Calculated properties

Tl2O (R-3m), (0001) surface
functional: HSE06, with the vacuum from r2SCAN+rVV10
ionisation energy calculated with HSE06: 4.88 eV
depth of the HSE06 conduction band edge below the vacuum level at the most stable surface: 3.98 eV

HgGa2S4 (I-42m), (001) surface
functional: HSE06, with the vacuum from r2SCAN+rVV10
ionisation energy calculated with HSE06: 6.10 eV
depth of the HSE06 conduction band edge below the vacuum level at the most stable surface: 3.53 eV

CsTlSnCl6 (F-43m), (111) surface, against: GaAs
functional: HSE06, with the vacuum from r2SCAN+rVV10
ionisation energy calculated with HSE06: 7.93 eV
depth of the HSE06 conduction band minimum below the vacuum level: 4.11 eV

ThNI (P4/nmm), (001) surface plane
functional: HSE06, with the vacuum from r2SCAN+rVV10
ionisation energy calculated with HSE06: 6.52 eV
depth of the HSE06 conduction band minimum below the vacuum level: 2.80 eV

SnCdSrS4 (I-4), (100) surface plane
functional: HSE06, with the vacuum from r2SCAN
ionisation energy calculated with HSE06: 6.96 eV
depth of the HSE06 conduction band minimum below the vacuum level: 4.33 eV

ZrPbSi2O8 (Pmma), (100) surface plane, against: GaN
functional: HSE06, with the vacuum from r2SCAN+rVV10
ionisation energy calculated with HSE06: 9.03 eV
depth of the HSE06 conduction band minimum below the vacuum level: 6.06 eV

Hg2SO4 (P2/c), (102) surface plane
functional: HSE06, with the vacuum from r2SCAN+rVV10
ionisation energy calculated with HSE06: 7.37 eV
depth of the HSE06 conduction band edge below the vacuum level at the most stable surface: 4.02 eV

SnPbGe2S4 (Pm), (201) surface plane
functional: HSE06, with the vacuum from r2SCAN+rVV10
ionisation energy calculated with HSE06: 5.17 eV
depth of the HSE06 conduction band edge below the vacuum level at the most stable surface: 3.79 eV

CuAlSeS (Pmc21), (010) surface
functional: HSE06, with the vacuum from r2SCAN+rVV10
ionisation energy calculated with HSE06: 5.72 eV
depth of the HSE06 conduction band edge below the vacuum level at the most stable surface: 3.05 eV

TaS2I2 (C2/m), (001) surface plane
functional: HSE06, with the vacuum from r2SCAN+rVV10
ionisation energy calculated with HSE06: 5.62 eV
depth of the HSE06 conduction band edge below the vacuum level at the most stable surface: 3.46 eV

GeClF3 (R3m), (11-20) surface plane, against: InP
functional: HSE06, with the vacuum from r2SCAN+rVV10
ionisation energy calculated with HSE06: 9.68 eV
depth of the HSE06 conduction band minimum below the vacuum level: 3.36 eV

BiCl3 (Cmcm), (010) surface plane, against: GaAs
functional: HSE06, with the vacuum from r2SCAN+rVV10
ionisation energy calculated with HSE06: 8.57 eV
depth of the HSE06 conduction band minimum below the vacuum level: 4.81 eV

HgMgGeS4 (I-4), (001) surface plane
functional: HSE06, with the vacuum from r2SCAN
ionisation energy calculated with HSE06: 7.50 eV
depth of the HSE06 conduction band minimum below the vacuum level: 4.85 eV

Hg3SiO2F6 (P-3m1), (10-11) surface
functional: HSE06, with the vacuum from r2SCAN+rVV10
ionisation energy calculated with HSE06: 9.20 eV
depth of the HSE06 conduction band edge below the vacuum level at the most stable surface: 5.47 eV

ThOS (P4/nmm), (001) surface plane
functional: HSE06, with the vacuum from r2SCAN+rVV10
ionisation energy calculated with HSE06: 6.91 eV
depth of the HSE06 conduction band minimum below the vacuum level: 4.90 eV

Al2TeSe2 (Cc), (100) surface plane
functional: HSE06, with the vacuum from r2SCAN+rVV10
ionisation energy calculated with HSE06: 5.47 eV
depth of the HSE06 conduction band edge below the vacuum level at the most stable surface: 3.66 eV

Cu2ZrBr6 (R-3), (11-26) surface
functional: HSE06, with the vacuum from r2SCAN+rVV10
ionisation energy calculated with HSE06: 6.95 eV
depth of the HSE06 conduction band minimum below the vacuum level: 4.40 eV

CsAs4O6F (C2/m), (001) surface plane
functional: HSE06, with the vacuum from r2SCAN+rVV10
ionisation energy calculated with HSE06: 6.04 eV
depth of the HSE06 conduction band edge below the vacuum level at the most stable surface: 1.77 eV

Cu2PbSiS4 (P3_121), (0001) surface plane, against: CdTe
functional: HSE06, with the vacuum from r2SCAN+rVV10
ionisation energy calculated with HSE06: 5.20 eV
depth of the HSE06 conduction band minimum below the vacuum level: 2.90 eV

Bi2LaO4I (P4/mmm), (100) surface plane
functional: HSE06, with the vacuum from r2SCAN+rVV10
ionisation energy calculated with HSE06: 5.59 eV
depth of the HSE06 conduction band minimum below the vacuum level: 3.50 eV

Ga2MgGeO6 (R3), (11-20) surface plane, against: GaAs
functional: HSE06, with the vacuum from r2SCAN+rVV10
ionisation energy calculated with HSE06: 9.14 eV
depth of the HSE06 conduction band minimum below the vacuum level: 4.25 eV

PbGeO3 (R-3), (0001) surface, against: CdTe
functional: HSE06, as a correction to r2SCAN+rVV10
ionisation energy calculated with HSE06: 5.28 eV
depth of the HSE06 conduction band minimum below the vacuum level: 1.32 eV

CuSiBS4 (I-4), (102) surface
functional: HSE06, with the vacuum from r2SCAN+rVV10
ionisation energy calculated with HSE06: 6.29 eV
depth of the HSE06 conduction band edge below the vacuum level at the most stable surface: 3.99 eV

Zn2SbI (I-42d), (101) surface plane
functional: HSE06, with the vacuum from r2SCAN+rVV10
ionisation energy calculated with HSE06: 5.51 eV
depth of the HSE06 conduction band minimum below the vacuum level: 3.45 eV